hydroxylated β-Ga2O3(010), with 5.8 terminal OH and 5.8 bridging OH per nm², etch step *Ga + *OH + HF(g) → *Ga-F + H2O(g) (HF turning OH into H2O), supercell cross-section 1.37 nm²
functional: rev-vdW-DF2//r2SCAN+rVV10
remark: not checked against measurements; a better way to the gas may need less
overall activation barrier including desorption (largest uphill energy difference from any state to a later one): 1.01 eV

isolated system of one neutral fluorine atom and one neutral nickel atom, energetically lowest electronic state obtained
functional: scalar-relativistic r2SCAN
highest occupied orbital eigenvalue ε_H at 0.4 Å: -6.15 eV
highest occupied orbital eigenvalue ε_H at 0.45 Å: -6.30 eV
highest occupied orbital eigenvalue ε_H at 0.5 Å: -6.43 eV
highest occupied orbital eigenvalue ε_H at 0.6 Å: -5.80 eV
highest occupied orbital eigenvalue ε_H at 0.7 Å: -5.46 eV
highest occupied orbital eigenvalue ε_H at 0.8 Å: -5.03 eV

isolated Co atom on suspended defect-free graphene, strained 2% biaxially in tension
functional: rev-vdW-DF2 on r2SCAN+rVV10 geometries
remark: the same calculation in r2SCAN+rVV10 missed its lab check
maximum binding energy over all sites, relative to the free atom (positive = bound): 1.12 eV
energy of the transition state for crossing the sheet, with the free atom as zero: 5.26 eV

bare (100) face of TiN, Mo(C6H6)2 adsorbed on a full inhibitor layer of butanethiol (bound by BuSH → C4H9S* + ½ H2; 5.6 per nm²), simulation cell cross-section 1.78 nm²
functional: r2SCAN+rVV10
remark: its electronic state is in doubt; the reference layer relaxed to a lower form
minimum C(molecule)–H(inhibitor) distance: 2.92 angstrom
precursor Mo height above the top non-hydrogen atom of the undisturbed layer: 4.8 angstrom
sum of the Bader net atomic charges over the adsorbed molecule: 0.13 e